Within PBEsol, cubic SrTiO3 in Pm-3m (+3% biaxial strain in the (001) plane) is found to have a density of 4.936 g/cm³, a mean distance to the nearest neighbour of 2.124 Å, a shortest distance from Sr to its first shell of neighbours of 2.775 Å, a longest distance from Sr to its first shell of neighbours of 2.837 Å and a strain normal to the (001) plane of -1.598 %. Experimentally, unstrained SrTiO3 (cubic, Pm-3m) has a density of 5.1 g/cm³ (298 K).
In₆GaNAs₆ in R3m was studied in r2SCAN, where its density equals 5.553 g/cm³, its mean distance to the nearest neighbour equals 2.519 Å, its lattice constant a equals 4.197 Å, its lattice constant c equals 71.86 Å and its mean distance from the N site to its 4 nearest neighbours equals 2.385 Å.
Within PBE, BiPO₄ in Cmmm is found to have a density of 7.048 g/cm³, a mean distance to the nearest neighbour of 1.829 Å, a lattice constant a of 6.912 Å, a lattice constant b of 7.087 Å, a lattice constant c of 2.924 Å and a mean distance from the P site to its 6 nearest neighbours of 1.788 Å. When BiPO4 (P21/m) is measured, the density is 6.323 g/cm³.
Zr₃SiO₈ in Cmmm was studied in PBEsol, where its density equals 5.208 g/cm³, its mean distance to the nearest neighbour equals 1.924 Å, its lattice constant a equals 6.616 Å, its lattice constant b equals 6.637 Å, its lattice constant c equals 6.241 Å and its mean distance from the Zr site to its 6 nearest neighbours equals 2.092 Å.
AgBiNb2O6 in Pmm2 was studied in PBEsol, where its density equals 7.983 g/cm³, its mean distance to the nearest neighbour equals 2.038 Å, its lattice constant a equals 3.708 Å, its lattice constant b equals 7.759 Å, its lattice constant c equals 4.328 Å and its mean distance from the Ag site to its 16 nearest neighbours equals 2.940 Å.
Mn₂GaAlPb₂ in P4mm was studied in r2SCAN, where its density equals 8.338 g/cm³, its mean distance to the nearest neighbour equals 2.740 Å, its lattice constant a equals 4.378 Å, its lattice constant c equals 6.451 Å and its mean distance from the Pb site to its 9 nearest neighbours equals 3.042 Å.
Within PBEsol, WMo₃O₈ in Cmmm is found to have a density of 7.602 g/cm³, a mean distance to the nearest neighbour of 1.969 Å, a lattice constant a of 6.939 Å, a lattice constant b of 6.958 Å, a lattice constant c of 5.426 Å and a mean distance from the Mo site to its 6 nearest neighbours of 2.018 Å.
Within PBEsol, Cu₃O₂Se in P6̄m2 is found to have a density of 6.222 g/cm³, a mean distance to the nearest neighbour of 1.936 Å, a lattice constant a of 3.475 Å, a lattice constant c of 15.39 Å and a mean distance from the O site to its first shell of neighbours of 2.027 Å.
Pb₂HfSnO₆ in P4/mmm was studied in PBEsol, where its density equals 9.786 g/cm³, its mean distance to the nearest neighbour equals 2.208 Å, its lattice constant a equals 4.104 Å, its lattice constant c equals 8.136 Å and its mean distance from the Pb site to its 12 nearest neighbours equals 2.894 Å.
Pb₂SnTiO₆ in Amm2 was studied in PBEsol, where its density equals 8.585 g/cm³, its mean distance to the nearest neighbour equals 2.041 Å, its lattice constant a equals 3.990 Å, its lattice constant b equals 7.956 Å, its lattice constant c equals 8.250 Å and its mean distance from the Sn site to its 6 nearest neighbours equals 2.058 Å.
WZrSeTe₃ in P3m1 was studied in rev-vdW-DF2, where its density equals 7.690 g/cm³, its mean distance to the nearest neighbour equals 2.754 Å, its lattice constant a equals 3.657 Å, its lattice constant c equals 13.74 Å and its mean distance from the Zr site to its 6 nearest neighbours equals 2.789 Å.
WNbS₃Te in P3m1 was studied in PBE+D3(BJ), where its density equals 7.201 g/cm³, its mean distance to the nearest neighbour equals 2.500 Å, its lattice constant a equals 3.231 Å, its lattice constant c equals 12.77 Å and its mean distance from the Nb site to its 6 nearest neighbours equals 2.652 Å.
InPb₂BiO₆ in Fm3̄m was studied in PBE, where its density equals 9.147 g/cm³, its mean distance to the nearest neighbour equals 2.280 Å, its lattice constant a equals 8.461 Å and its mean distance from the In site to its 6 nearest neighbours equals 2.133 Å.
Within r2SCAN, InN is found to have a density of 6.859 g/cm³, a mean distance to the nearest neighbour of 2.161 Å, a lattice constant a of 3.548 Å, a lattice constant c of 5.722 Å and a mean distance from the In site to its 4 nearest neighbours of 2.164 Å. In the lab, it shows a density of 6.88 g/cm³ (hexagonal, 298 K) and a = 3.533, c = 5.693 Å (300 K).
Within r2SCAN, TlCu₂Br₃ in Cmcm is found to have a density of 5.816 g/cm³, a mean distance to the nearest neighbour of 2.611 Å, a lattice constant a of 9.928 Å, a lattice constant c of 5.145 Å and a mean distance from the Tl site to its 8 nearest neighbours of 3.476 Å.
Within PBE, Pb2LaIrO6 in R-3 is found to have a density of 9.020 g/cm³, a mean distance to the nearest neighbour of 2.145 Å, a lattice constant a of 6.171 Å, a lattice constant c of 14.09 Å and a mean distance from the Pb site to its 12 nearest neighbours of 3.018 Å.